First-principles data

| Compound | Symmetry | Functional | Mean density of states in a window of roughly ±0.2 eV centred on E_F [states/eV per atom] |
|---|---|---|---|
| CdCuGe | Ima2 | GGA-PBEsol | 0.323 |